First-principles data

Al2GaB2P5 (Cm, No. 8), uniaxial strain ∥ [010]: +3%
functional: DFT-HSE06
lattice constant a: 19.00 Å
unit cell dimension b: 3.668 Å
lattice parameter c: 5.014 Å
theoretical density: 2.958 g/cm3
mean nearest-neighbor separation: 2.121 Å
shortest Ga nearest-neighbour distance: 2.320 Å

Au2Ag8InSb (C2/m, No. 12), at p = 10 GPa
functional: PET-MAD-S 1.6 (machine-learned potential)
remark: without LO-TO splitting
highest phonon wavenumber at q = 0 (without LO–TO splitting): 189 1/cm